Calculated properties

Crystal; Space group; Case; Functional; Remark; Result
CHNHC* → CHNC* + H* on Co/Si-terminated CoSi2(110); -; -; rev-vdW-DF2; not checked against measurements; reaction energy (each species adsorbed separately) 0.31 eV
NiSi; Pnma; Be migration by the vacancy mechanism, on Si's site, paired with a vacancy of Si, axes b < a < c; DFT-r2SCAN; this method missed its lab check; activation energy of diffusion at a fixed vacancy concentration 1.04 eV
wurtzite BeO; P63mc; Mo migration by the interstitial mechanism, path: the lowest for long-range travel within one plane, charge +2; DFT-HSE06; "the supercell may bias an open shell's anisotropy; not checked against measurements"; "lowest principal value of the saddle's elastic dipole less the ground state's orientation average (positive if it expands the crystal) -8.0 eV; middle principal value of the saddle's elastic dipole less the ground state's orientation average (positive if it expands the crystal) -3.6 eV; highest principal value of the saddle's elastic dipole less the ground state's orientation average (positive if it expands the crystal) 7.6 eV"
gaseous Sc(NH2)2; -; name: diamidoscandium; binary-encounter-Bethe (BEB) theory on G0W0 levels//ωB97X-D3(BJ); not checked against measurements; "total electron-impact ionization cross section at 8 eV 0.595 Å²; total electron-impact ionization cross section at 10 eV 1.25 Å²; total electron-impact ionization cross section at 12 eV 2.16 Å²; total electron-impact ionization cross section at 15 eV 3.64 Å²; total electron-impact ionization cross section at 20 eV 5.85 Å²; total electron-impact ionization cross section at 30 eV 8.52 Å²"
CuAu-I ordered InGaAs2; P-4m2; Te on As's site next to Zn on Ga's site, In and Ga in alternate (001) planes (the real alloy is mostly random), charge 0, atom: In with 3 As at 2.60 to 2.61 Å and 1 Te at 2.83 Å, 2.8 Å from the defect; PBEsol ΔSCF on r2SCAN geometries; "such values missed their lab check, which had only other elements; one k-point can split like atoms by about 0.3 eV"; core-level In 3d binding-energy shift (relative to the perfect crystal) 0.18 eV
AlN(10-10) passivated with a single OH on every outermost Al and a single H on every outermost N; -; etch step *NH + HI(g) → I (held as an anion, near the surface but with no covalent bond to it) + *NH-H (HI splitting its H-I bond), periodic slab with a lateral area of 0.93 nm²; r2SCAN+rVV10; the surface is metastable, as it has a lower form; calculated gap of the thin slab with its surface states (before the step) 5.09 eV
Sc,Mo-codoped polar orthorhombic ZrO2 (Pca2₁) with 6.25% Sc and 3.12% Mo on the cation sites; -; zero pressure, single Zr29Sc2MoO64 SQS realization, uniform (no nucleation or domain walls) switching through the tetragonal phase; DFT (LDA); not checked against measurements; "switching barrier 33.6 meV per formula unit; energy of the reversed state relative to the start, with the dopants left in place -1.1 meV per formula unit; spontaneous polarization (half the charge switched along c) 56.4 μC/cm²"
the reaction Cu(dmap)2* → Cu(CH3N(CH2)CH2CH(CH3)O)(dmap)* + H* on Al/Cu-terminated θ-CuAl2(101); -; dmap: 1-dimethylamino-2-propoxide; harmonic transition-state theory on optB88-vdW//rev-vdW-DF2; "the same calculation in rev-vdW-DF2 missed its lab check on barriers; it probably has a faster way to split"; log10 of the reaction probability per collision from the gas (300 °C) 0.0
clean Mo(110); -; "surface Mo atom (bonded to H and 10 Mo, and to Si of the adsorbate; level with the adsorbate-free surface's top heavy atom; one of 3 alike) beside intact adsorbed SiH3Cl, at a coverage of 0.89/nm²"; PBEsol ΔSCF on r2SCAN+rVV10 geometries; "its lab check passed, but had no case like this; at best metastable, as a reacted form is lower"; "core-level Mo 3d5/2 binding energy (from the Fermi level, calibrated to one measured line) 227.64 eV; core-level Mo 3d5/2 binding-energy shift (relative to the substrate's own line) -0.26 eV"
Al(Me-amd)(CH3)2 adsorbed on Ru(0001); -; Me-amd: N,N'-dimethylacetamidinate; detailed balance with unit sticking on rev-vdW-DF2; "this method missed its lab check on binding energies; a bond is so stretched that an adsorbate may be little more than its pieces; some starts fell apart, so it may be short-lived"; "log10 of the desorption rate constant in s⁻¹ (300 °C) -1.9; log10 of the desorption rate constant in s⁻¹ (400 °C) 1.5"
indium dangling bond with two P neighbours and one O neighbour plus an added H atom, near a HfO2/InP(001) (In-terminated) interface; -; in InP, 1.0 Å from the lower cation-terminated InP(001)/HfO2 interface (no. 2); DFT-HSE06; one site in one model; net spin moment (charge state 0) 0.00 μB
diffusion of molybdenum along the Σ3 (112)[1-10] symmetrical tilt grain boundary in face-centered cubic rhodium; -; -; RPBE; the same calculation in r2SCAN missed its lab check; "activation energy including any defect formation (along [1-10]) 2.53 eV; activation energy including any defect formation (along [11-1]) 2.64 eV; activation energy in the easiest direction minus the bulk's -1.15 eV; activation energy in the easiest direction minus the bulk's, plus the segregation energy -1.21 eV"
indium zinc oxide (amorphous, 1 In per 2 Zn); -; "H atom (neighbours Zn at 1.61 Å (which has 3 O), Zn at 1.79 Å (4 O); nearest O at 2.53 and 2.61 Å) at interstitial H (charge -1; as H on metal; nearest metals Zn at 1.6 Å, Zn at 1.8 Å, Zn at 2.5 Å, In at 2.9 Å and Zn at 3.3 Å)"; LAK on r2SCAN geometries; "such values missed their lab check, which had only other elements; a learned potential made the glass; usually not the lowest form at this charge"; "quadrupole coupling C_Q of ²H 0.075 MHz; field-gradient asymmetry η 0.15"
Mo3Si (molybdenum silicide); Pm-3n, No. 223; Os solute, Δμ_i ≤ 0 and vacancy E_f ≥ 0 as the only bounds on the rich limits, no limits from other compounds; optB86b-vdW on r2SCAN geometries; "the same calculation in r2SCAN missed its lab check; this route is in doubt"; "equilibrium activation energy of diffusion by Mo vacancies, from its most stable site (Mo-rich) 4.94 eV; equilibrium activation energy of diffusion by Mo vacancies, from its most stable site (Si-rich) 4.15 eV"
4H-SiC; -; Si–Ti defect pair (Si_C–Ti_Si), 4H polytype, charge +3, spin 1/2, on the quasi-cubic site of C and the quasi-cubic site of Si, about Cs symmetry, nucleus: C with 4 Si at 1.87 to 1.90 Å, 3.74 Å from the atom with the most spin, mean of 2 alike; DFT-HSE06; the ground state is unsure; "isotropic ¹³C hyperfine coupling a 3.29 MHz; axial ¹³C hyperfine coupling b (A∥ = a + 2b) 1.52 MHz; net spin on the atom (in its Voronoi cell) 0.011 electrons; net s spin on the atom (in its PAW sphere) 0.001 electrons; net p spin on the atom (in its PAW sphere) 0.006 electrons"
reaction Al(C2H5)3* → Al(C2H5)2* + C2H5* on Al-terminated RuAl(100) precovered with 2.5 acac per nm²; -; 1.61 nm² cell, acac: acetylacetonate; rev-vdW-DF2; this method missed its lab check on clean surfaces' barriers; "activation barrier from the adsorbed reactant 1.17 eV; energy of the transition state relative to the gas-phase reactant 0.00 eV"